{"formula": "amorphous SiO2 with 4.1 Si-CH3 per nm²", "case": "reaction Hf(NEtMe)4 → Hf(NEtMe)3* + NEtMe* (opening one of the surface's Si-O bonds; Hf(NEtMe)4 = tetrakis(ethylmethylamido)hafnium), 1.45 nm² cell", "xc": "optB88-vdW//r²SCAN+rVV10", "remark": "r2SCAN+rVV10 missed its lab check on barriers; a lower path may exist; may include the release of crowding strain; one patch of a glass that a learned potential made; the saddle covers only part of the step; the slab may have a lower form", "transition-state energy relative to the adsorbed state [eV]": 1.72, "TS energy relative to separated reactants [eV]": 0.49}
{"formula": "Si0.5Ge0.5(100)-(2×1) slab with one H adsorbed on each atom of the surface dimers", "case": "reaction Ge-H* + MoF6 → Ge-MoF5* + HF, 1.22 nm² cell", "xc": "r²SCAN+rVV10", "remark": "this method missed its lab check on barriers; a higher saddle may lie on the way; an electron probably moves on adsorption; one random arrangement of the alloy; the path was followed in a higher electronic state", "transition-state energy relative to the adsorbed state [eV]": 1.44}
{"formula": "bare W(110)", "case": "reaction [C5H7O2]* + WF6 → F* + [C5H7O2]WF5* at a full inhibitor layer of acetylacetone (enol) (bound by Hacac → C5H7O2* + ½ H2; 2.7 per nm²), 1.48 nm² cell", "xc": "r²SCAN+rVV10", "remark": "not checked against measurements; the adsorbed precursor is ionized, so this holds only at about one per cell", "transition-state energy relative to the adsorbed state [eV]": 1.40}
{"formula": "Ge(100)-p(2×2) (bare surface, buckled dimers)", "case": "reaction Si3H8 → SiH(SiH3)2* + H*, 1.28 nm² cell", "xc": "optB88-vdW//r²SCAN+rVV10", "remark": "r2SCAN+rVV10 missed its lab check on barriers; a lower path may exist", "transition-state energy relative to the adsorbed state [eV]": 0.56, "TS energy relative to separated reactants [eV]": -0.12}
{"formula": "amorphous HfO2 with 6.7 F per nm²", "case": "reaction MoO2Cl2 → MoO2Cl* + Cl* (with one of the surface's O pulled off it and onto the Mo in the product's settled form), 1.19 nm² cell", "xc": "rev-vdW-DF2//r²SCAN+rVV10", "remark": "r2SCAN+rVV10 missed its lab check on barriers; includes a rearrangement of the surface; one patch of a glass that a learned potential made; the slab has a lower form", "transition-state energy relative to the adsorbed state [eV]": 0.59}
{"formula": "clean Mo(110)", "case": "reaction Ta(NtBu)(NMe2)3 → Ta(NtBu)(NMe2)2* + NMe2* (Ta(NtBu)(NMe2)3 = (tert-butylimido)tris(dimethylamido)tantalum) at a full inhibitor layer of butanethiol (bound by BuSH → C4H9S* + ½ H2; 5.9 per nm²), less one molecule per cell,, 1.54 nm² cell", "xc": "optB88-vdW//r²SCAN+rVV10", "remark": "not checked against measurements; from a constrained structure, not a true saddle; its electronic state is in doubt; the inhibitors move aside, over an unknown barrier", "transition-state energy relative to the adsorbed state [eV]": 6.15}
{"formula": "OH-terminated a-MoO3 (4.1 OH/nm²) as a model for molybdenum native oxide", "case": "reaction O-H* + Mo(MeCp)(CO)2(NO) → O-Mo(CO)2(NO)* + MeCpH (Mo(MeCp)(CO)2(NO) = dicarbonyl(methylcyclopentadienyl)(nitrosyl)molybdenum), 1.46 nm² cell", "xc": "HSE06-D3(BJ)//r²SCAN+rVV10", "remark": "r2SCAN+rVV10 missed its lab check on barriers; a higher saddle may lie on the way; a lower path may exist; a spin crossing wasn't calculated; one patch of a glass that a learned potential made", "transition-state energy relative to the adsorbed state [eV]": 1.17, "TS energy relative to separated reactants [eV]": 0.11}
{"formula": "monoclinic ZrO2(-111), hydroxylated (4.5 bridging OH per nm²)", "case": "reaction O-H* + Ru(cymene)(chd) → O-Ru(cymene)(chd·H)* (Ru(cymene)(chd) = (1,3-cyclohexadiene)(p-cymene)ruthenium), 1.33 nm² cell", "xc": "ωB97M-V//r²SCAN+rVV10", "remark": "r2SCAN+rVV10 missed its lab check on barriers; a lower path may exist; the saddle may be that of another motion", "transition-state energy relative to the adsorbed state [eV]": 1.20, "TS energy relative to separated reactants [eV]": -0.15}
{"formula": "clean Cu(111)", "case": "reaction Si(OH)(OtBu)3 → C12H27O4Si* + H* (by O-H scission; Si(OH)(OtBu)3 = tris(tert-butoxy)(hydroxy)silane), 1.48 nm² cell", "xc": "rev-vdW-DF2//r²SCAN+rVV10", "remark": "r2SCAN+rVV10 missed its lab check on barriers", "transition-state energy relative to the adsorbed state [eV]": 0.97, "TS energy relative to separated reactants [eV]": 0.03}
{"formula": "clean distorted cubic-phase TaN(100)", "case": "reaction Hf(NMe2)4 → C8H23HfN4* + H* (by C-H scission, with the H going to the surface's N; Hf(NMe2)4 = tetrakis(dimethylamido)hafnium), 1.54 nm² cell", "xc": "RPBE//r²SCAN+rVV10", "remark": "r2SCAN+rVV10 missed its lab check on barriers; a structure isn't fully relaxed; includes a rearrangement of the surface; its electronic state is in doubt; the ideal slab's distortion is peculiar to this cell", "transition-state energy relative to the adsorbed state [eV]": 1.50}
{"formula": "amorphous Ta2O5 with 4.7 OH per nm², carrying the product of Mo(cht)(CO)3 → Mo(cht)(CO)2* + CO", "case": "reaction Mo(cht)(CO)2* + H2 → Mo(cht)(CO)2(H2) (which leaves the surface), 1.27 nm² cell", "xc": "rev-vdW-DF2//r²SCAN+rVV10", "remark": "not checked against measurements; one patch of a glass that a learned potential made; the slab has a lower form", "transition-state energy relative to the adsorbed state [eV]": 0.78, "TS energy relative to separated reactants [eV]": 0.68, "reaction energy with the products still adsorbed, referenced to the separated reactants [eV]": 0.31, "net reaction energy with reactants and products at infinite separation [eV]": 1.33, "product desorption energy [eV]": 1.01}
{"formula": "Si(110), with one H on each top Si atom", "case": "reaction Si-H* + Ge2H6 → Si-GeH2(GeH3)* + H2, 1.25 nm² cell", "xc": "r²SCAN+rVV10", "remark": "this method missed its lab check on barriers; a lower path may exist", "transition-state energy relative to the adsorbed state [eV]": 2.56, "TS energy relative to separated reactants [eV]": 2.32}
{"formula": "amorphous Si2N2O surface terminated with 1.7 NH2, 3.4 OH and 3.4 NH groups per nm²", "case": "reaction Ru(dmbd)(CO)3 → Ru(dmbd)(CO)2* + CO (Ru(dmbd)(CO)3 = tricarbonyl(2,3-dimethylbutadiene)ruthenium), 1.18 nm² cell", "xc": "ωB97M-V//r²SCAN+rVV10", "remark": "r2SCAN+rVV10 missed its lab check on barriers; its edge-sharing tetrahedra may be unusually reactive; one patch of a glass that a learned potential made; the slab has a lower form", "transition-state energy relative to the adsorbed state [eV]": 1.77, "TS energy relative to separated reactants [eV]": 0.88}
{"formula": "β-Si3N4(0001) with Cl and NH coverages of 6.0 and 6.0 nm⁻²", "case": "reaction HfCl4 → HfCl4 (which only trades Cl with the surface, and is left with no bond to it), 1.50 nm² cell", "xc": "r²SCAN+rVV10", "remark": "this method missed its lab check on barriers", "transition-state energy relative to the adsorbed state [eV]": 1.67, "TS energy relative to separated reactants [eV]": 1.33}
{"formula": "model ruthenium native oxide, disordered RuO2 on Ru(0001), OH density 3.8 per nm²", "case": "reaction O-H* + Mo(NtBu)2(NMe2)2 → O-Mo(NtBu)(NHtBu)(NMe2)2* (Mo(NtBu)2(NMe2)2 = bis(tert-butylimido)bis(dimethylamido)molybdenum), 1.57 nm² cell", "xc": "RPBE//r²SCAN+rVV10", "remark": "r2SCAN+rVV10 missed its lab check on barriers; a structure isn't fully relaxed; includes a change of the surface's moments; its electronic state is in doubt; one patch of a glass that a learned potential made", "transition-state energy relative to the adsorbed state [eV]": 0.53}
{"formula": "H/O/TiN(111) with a full O layer on the next-layer N sites and an H:O ratio of 1:3, H sitting on O", "case": "reaction O-H* + Ru(PhEt)(Et-chd) → O-Ru(PhEt)(Et-chd·H)* (Ru(PhEt)(Et-chd) = (1-ethyl-1,4-cyclohexadiene)(ethylbenzene)ruthenium), 0.93 nm² cell", "xc": "rev-vdW-DF2//r²SCAN+rVV10", "remark": "r2SCAN+rVV10 missed its lab check on barriers; a higher saddle may lie on the way; crowded by its periodic images", "transition-state energy relative to the adsorbed state [eV]": 1.75}
{"formula": "Cu2O(100) terminated by 5.6 bridging OH per nm² (native Cu oxide model) with the chemisorbed product of MoO2Br2 at O-H*, namely O-MoO2Br*, after HBr is eliminated", "case": "reaction MoO2Br* + H2 → MoHOBr(OH)*, 1.43 nm² cell", "xc": "optB88-vdW//r²SCAN+rVV10", "remark": "not checked against measurements; a lower path may exist; the path was followed in a higher electronic state", "transition-state energy relative to the adsorbed state [eV]": 1.59, "TS energy relative to separated reactants [eV]": 1.47}
{"formula": "amorphous Al2O3 with 7.2 OH per nm², carrying the product of O-H* + RuCpEt(CO)2 → O-RuEt(CO)2* + CpH", "case": "reaction RuEt(CO)2* + H2 → RuH(CO)2* + C2H6, 1.11 nm² cell", "xc": "ωB97M-V//r²SCAN+rVV10", "remark": "not checked against measurements; a higher saddle may lie on the way; one patch of a glass that a learned potential made; the precursor's own reaction is doubtful; the slab has a lower form", "transition-state energy relative to the adsorbed state [eV]": 0.44, "TS energy relative to separated reactants [eV]": 0.37}
{"formula": "pristine NiAl(110)", "case": "reaction Hf(NEtMe)4 → C12H31HfN4* + H* (by C-H scission; Hf(NEtMe)4 = tetrakis(ethylmethylamido)hafnium), 0.92 nm² cell", "xc": "r²SCAN+rVV10", "remark": "this method missed its lab check on barriers; crowded by its periodic images", "transition-state energy relative to the adsorbed state [eV]": 0.82, "TS energy relative to separated reactants [eV]": -1.37}
{"formula": "clean Ru(0001)", "case": "reaction MeSO3H → CH3O3S* + H* (by C-H scission; MeSO3H = methanesulfonic acid), 1.01 nm² cell", "xc": "optB88-vdW//r²SCAN+rVV10", "remark": "r2SCAN+rVV10 missed its lab check on barriers; a lower, reacted state exists", "transition-state energy relative to the adsorbed state [eV]": 0.72}
{"formula": "amorphous WO3 with 4.1 OH per nm² (a model of tungsten's native oxide), carrying the product of O-H* + MoCp2H2 → O-MoH2(C5H5)* + CpH", "case": "reaction MoH2(C5H5)* + H2 → MoH3(C5H5)* + H* (with that H on an atom that held the fragment), 1.46 nm² cell", "xc": "rev-vdW-DF2//r²SCAN+rVV10", "remark": "not checked against measurements; a higher saddle may lie on the way; an unconfirmed saddle; one patch of a glass that a learned potential made", "transition-state energy relative to the adsorbed state [eV]": 0.88, "TS energy relative to separated reactants [eV]": 0.78}
{"formula": "clean Rh(111)", "case": "reaction Ru(EtCp)2 → C14H17Ru* + H* (by C-H scission; Ru(EtCp)2 = bis(ethylcyclopentadienyl)ruthenium) at a full inhibitor layer of aniline (bound by aniline → C6H6N* + ½ H2; 3.0 per nm²), 0.99 nm² cell", "xc": "optB88-vdW//r²SCAN+rVV10", "remark": "not checked against measurements; crowded by its periodic images; its electronic state is in doubt; r2SCAN+rVV10's magnetism here may be an artefact", "transition-state energy relative to the adsorbed state [eV]": 1.90}
{"formula": "a-InGaZnO4 with a surface OH coverage of 6.9 per nm²", "case": "reaction HfCp(NMe2)3 → Hf(C5H5)(NMe2)2* + NMe2* (with further changes of bonds; HfCp(NMe2)3 = (cyclopentadienyl)tris(dimethylamido)hafnium), 1.16 nm² cell", "xc": "ωB97M-V//r²SCAN+rVV10", "remark": "r2SCAN+rVV10 missed its lab check on barriers; a lower path may exist; crowded by its periodic images; one patch of a glass that a learned potential made; the slab has a lower form", "transition-state energy relative to the adsorbed state [eV]": 1.48, "TS energy relative to separated reactants [eV]": -1.16}
{"formula": "hydroxylated wurtzite ZnO(0001) (5.6 bridging OH/nm²)", "case": "reaction MoCl5 → MoCl4* + Cl* at a full inhibitor layer of aniline (bound by aniline + OH* → C6H6N* + H2O; 4.9 per nm²), 1.44 nm² cell", "xc": "rev-vdW-DF2//r²SCAN+rVV10", "remark": "not checked against measurements; a structure isn't fully relaxed; from a constrained structure, not a true saddle; the adsorbed precursor is ionized, so this holds only at about one per cell; the polar slab has an unscreened field", "transition-state energy relative to the adsorbed state [eV]": 7.08}